First-principles data

Cu3Zn2O5 (R-3m, rhombohedral) by PBEsol → formation energy -0.77 eV per atom
CaCr4S8 (R-3m, rhombohedral), ferromagnetically ordered by r2SCAN (remark: doubtful: it includes the strain energy of another functional's geometry) → formation energy -1.11 eV per atom